Computed values

According to DFT (PBEsol), NiCu2Ag [P2/m] has a mean distance from Cu to its 12 nearest neighbours of 2.609 Å and a mean distance from Ag to its 12 nearest neighbours of 2.603 Å.